r²SCAN+U ΔSCF, scaled to measurement predicts that Ca10Si3O12(SO4)3F2 [P-6, no. 174] has an estimated energy of Ce³⁺'s lowest 4f-5d absorption of 3.90 eV.